- α-Cu3V2O8 in P-1, P substituting for V, 1 in 4: r²SCAN net spin moment of the cell 6 μB, largest spin moment on one atom 0.709 μB
- Ti$_{2}$Fe$_{3}$As$_{2}$ in R3m, no. 160, neutral titanium vacancy (11-fold site), 28-site supercell: PBEsol (remark: doubtful: the moment doesn't fit the electron count, so bands are partly filled on this k-mesh) net spin moment of the cell 2.799 μB, largest spin moment on one atom 0.880 μB
- La$_{4}$Ni$_{3}$O$_{8}$ in Fmmm, no. 69, oxygen-site phosphorus (site 1 of 3), 1 of 16 replaced: HSE06 (remark: doubtful: the cells may be in different spin or electronic states, so their differences needn't come from the stated change) net spin moment of the cell 5 μB
- Ca$_{2}$NiWO$_{6}$ in P2$_{1}$/c, no. 14, oxygen-site sulfur (site 3 of 3), 1 of 24 replaced: WC net spin moment of the cell 8 μB, largest spin moment on one atom 1.557 μB
- TlMnSbI$_{6}$ in P312, no. 149, neutral hydrogen at an interstitial site, 27-site supercell: PBEsol net spin moment of the cell 14 μB, largest spin moment on one atom 4.431 μB
- Mo$_{4}$S$_{5}$Te$_{3}$ in Pm, no. 6, neutral molybdenum antisite on the tellurium site (site 1 of 3), 24-site supercell: r2SCAN+D3(BJ) net spin moment of the cell 2 μB, largest spin moment on one atom 1.848 μB
- Rb2PdH6 in Fm-3m, Ba substituting for Rb, 1 in 8: DSH (remark: doubtful) net spin moment of the cell 0.250 μB, largest spin moment on one atom 0.017 μB
- Ga3Al5As8 in Pm, neutral As vacancy (site 3 of 8), 32-atom cell: LDA (remark: doubtful: the moment doesn't fit the electron count, so bands are partly filled on this k-mesh) net spin moment of the cell 0.516 μB, largest spin moment on one atom 0.039 μB
- YScIn$_{2}$N$_{4}$ in P2/m, no. 10, neutral indium vacancy (site 1 of 2), 32-site supercell: r²SCAN net spin moment of the cell 3 μB, largest spin moment on one atom 0.389 μB
- InGa$_{3}$Al$_{3}$Sb$_{7}$ in P1, no. 1, neutral antimony vacancy (site 5 of 7), 28-site supercell: N12 (remark: doubtful) net spin moment of the cell 0.411 μB, largest spin moment on one atom 0.032 μB
- La2FeAlO6 in C2/m, Cd substituting for Fe, 1 in 4: HSE06 (remark: not the ground state; doubtful: two programs disagree under PBEsol) net spin moment of the cell 14 μB
- SrGeF$_{6}$ in R-3, no. 148, neutral strontium vacancy, 32-site supercell: vdW-DF2 net spin moment of the cell 2 μB, largest spin moment on one atom 0.212 μB
- K$_{2}$Li$_{2}$SeTe in P4mm, no. 99, tellurium-site bismuth, 1 of 4 replaced: PBEsol (remark: doubtful) net spin moment of the cell 0.333 μB, largest spin moment on one atom 0.113 μB
- Hf$_{4}$SnS$_{3}$Se$_{7}$ in P3m1, no. 156, selenium-site phosphorus (site 1 of 7), doped with 14.3% phosphorus: DD-RSH-CAM (remark: doubtful) net spin moment of the cell 0.125 μB, largest spin moment on one atom 0.039 μB
- Mg$_{2}$AlTaN$_{4}$ in Pmn2$_{1}$, no. 31, nitrogen-site carbon (site 3 of 3), 1 of 16 replaced: r²SCAN net spin moment of the cell 1 μB, largest spin moment on one atom 0.454 μB
- FeRh$_{4}$ in I4/mmm, no. 139, neutral rhodium vacancy (next to 12 Rh), 25-site supercell: HSEsol (remark: not the ground state; doubtful) net spin moment of the cell 25.41 μB
- orthorhombic BiF$_{3}$, neutral hydrogen at an interstitial site, 32-site supercell: r²SCAN net spin moment of the cell 1 μB, largest spin moment on one atom 0.208 μB
- SrRuP$_{2}$O$_{8}$ in C2/m, no. 12, phosphorus-site silicon, 1 of 6 replaced: r²SCAN net spin moment of the cell 7 μB, largest spin moment on one atom 1.423 μB
- MgZn$_{2}$WO$_{6}$ in R3, no. 146, neutral magnesium vacancy, 40-site supercell: r²SCAN net spin moment of the cell 2 μB, largest spin moment on one atom 0.243 μB
- 2H-GaAs, gallium-site hafnium, doped with 6.25% hafnium: PBEsol (remark: doubtful: the moment doesn't fit the electron count, so bands are partly filled on this k-mesh) net spin moment of the cell 0.571 μB, largest spin moment on one atom 0.166 μB
- GaNbO$_{4}$ in P2/c, no. 13, niobium-site molybdenum, 1 of 8 replaced: optPBE-vdW net spin moment of the cell 0.998 μB, largest spin moment on one atom 0.734 μB
- CsKCdPb in Ama2, no. 40, lead-site gallium, 1 of 8 replaced: PBEsol net spin moment of the cell 1 μB, largest spin moment on one atom 0.136 μB
- W2SSe3 in Pmm2, Sb substituting for Se (site 1 of 3), 1 in 12: r2SCAN+D3(BJ) net spin moment of the cell 0.938 μB, largest spin moment on one atom 0.130 μB
- MgV$_{2}$O$_{6}$ in C2/m, no. 12, neutral magnesium vacancy, 54-site supercell: r²SCAN net spin moment of the cell 2 μB, largest spin moment on one atom 0.393 μB
- CaIn$_{2}$TiO$_{6}$ in R3, no. 146, neutral calcium self-interstitial, 40-site supercell: r²SCAN net spin moment of the cell 1.926 μB, largest spin moment on one atom 0.671 μB
- Ca$_{4}$Sb$_{2}$S in I-42d, no. 122, neutral calcium self-interstitial, 28-site supercell: PBEsol (remark: doubtful: the moment doesn't fit the electron count, so bands are partly filled on this k-mesh) net spin moment of the cell 0.658 μB, largest spin moment on one atom 0.037 μB
- MgHgSe2 in P1, Au substituting for Hg (site 2 of 2), 25% Au: OFR2 net spin moment of the cell 1 μB, largest spin moment on one atom 0.256 μB
- tetragonal Pb$_{3}$O$_{4}$, lead-site thallium (3-fold site), 1 of 12 replaced: LDA net spin moment of the cell 0.999 μB, largest spin moment on one atom 0.229 μB
- 6H-BaTiO$_{3}$, titanium-site vanadium (site 1 of 2), 1 of 6 replaced: PBEsol+SOC net spin moment of the cell 1 μB, largest spin moment on one atom 0.837 μB, largest orbital moment on one atom, in size 0.035 μB
- AcRhH$_{6}$ in R-3m, no. 166, rhodium-site nickel, 1 of 4 replaced: r2SCAN+rVV10 (remark: doubtful: the moment doesn't fit the electron count, so bands are partly filled on this k-mesh) net spin moment of the cell 0.621 μB, largest spin moment on one atom 0.223 μB
- CuO<sub>8</sub>W<sub>2</sub>Y in P2/c, Ni-on-Cu substitution (Ni<sub>Cu</sub>), 1 out of 4: r²SCAN net spin moment of the cell 1 μB, largest spin moment on one atom 1.149 μB
- MgGeP2 in I-42d, Rh substituting for Ge, 1 in 8: optB88-vdW (remark: doubtful: the moment doesn't fit the electron count, so bands are partly filled on this k-mesh) net spin moment of the cell 0.897 μB, largest spin moment on one atom 0.268 μB